DFT results

Calculations on Sr2PbC3O9 (space group C2) with PBEsol (remark: doubtful: the cell and its end members may not have kept one structure) yield a mixing enthalpy with respect to R32 PbCO3 and R32 SrCO3 of -2.861 meV/atom.
With AM05, we obtain for SrPb2C3O9 (space group C2) (remark: doubtful: it includes the strain energy of another functional's geometry) a mixing enthalpy with respect to R32 PbCO3 and R32 SrCO3 of -4.385 meV/atom.